Simulation summary

compound, space group, case, theory, remark, result
hexagonal W3Co2Cu3, P-62m, -, GGA-PBEsol, -, formation enthalpy 0.28 eV/atom
PtPd2Tl, P4/mmm, -, r²SCAN, -, mean atomic volume 16.7 Å^3/atom
trigonal LiPdAu3C6N6, P312, -, r²SCAN, -, density ρ 5.298 g/cm³; mean nearest-neighbour distance 1.447 Å; lattice constant a 6.155 Å; unit-cell parameter c 8.221 Å; Li-site bond length averaged over the 6 nearest neighbours 2.427 Å
orthorhombic Al2TaPO8, Cmmm, pressure: 6 GPa, HSE, -, lattice constant a 6.069 Å; length of lattice vector b 6.157 Å; unit-cell parameter c 5.698 Å; density ρ 6.144 g/cm³; mean nearest-neighbour distance 1.781 Å; Al-site bond length averaged over the 6 nearest neighbours 1.892 Å
cubic MgAuSb, F-43m, "(001)-plane biaxial strain: +2%, cell clamped out of plane", r²SCAN, -, electronic density of states near the Fermi level (within about 0.2 eV) 0.150 states/eV per atom; strain energy 9.215 meV/atom; average of the two in-plane principal stresses (tension taken as positive) 3.119 GPa
hexagonal USn, P6_3/mmc, -, r²SCAN, doubtful: it relaxed to a cell whose proportions differ from the given one's by over 8%, magnetic moment per atom 1.43 μB per atom
tetragonal La2Co4GeSb3, P-4m2, -, r2SCAN+SOC, -, magnetic moment per atom 0.20 μB per atom
orthorhombic PbCuPt2O6, Cmmm, -, MACE-MPA-0 (machine-learned potential), -, "G_Hill 38.41 GPa; E_Hill 105.4 GPa; Poisson's ratio (Hill) 0.372; polycrystalline longitudinal sound velocity 4.361 km s⁻¹; speed of sound (shear waves, polycrystal) 1.968 km s⁻¹; Debye temperature (elastic) 283.4 K"
tetragonal RhCuIn3, I4mm, -, GGA-PBEsol, -, formation enthalpy -0.08 eV/atom
rhombohedral Ba4SbO6, R-3c, -, MACE-MPA-0 (machine-learned potential), -, incompressibility 64 GPa
orthorhombic Zr2Ti2Zn, Cmmm, keeping the Zr2Ti2Ag lattice, GGA-PBEsol, -, incompressibility 96 GPa
monoclinic NiPd2Sn4, Cm, (010)-plane biaxial strain: -4.5%, MACE-MPA-0 (machine-learned potential), -, mean atomic volume 19.5 Å^3/atom
Hf2TlC MAX phase, -, uniaxially strained by -1.5% along [0001], HSE, -, electronic density of states near the Fermi level (within about 0.2 eV) 0.171 states/eV per atom
monoclinic magnesium tungstate, -, (001)-plane biaxial strain: -0.5%, HSE, doubtful, hole conductivity effective mass (directional harmonic mean) 2.326 mₑ
monoclinic indium niobate, C2/c, -, r²SCAN, doubtful: two programs disagree under PBEsol, length of lattice vector b 10.96 Å
rhombohedral Co4Ag3, R-3m, uniaxially strained by +1.5% along [11-20], r²SCAN, -, mean atomic volume 13.8 Å^3/atom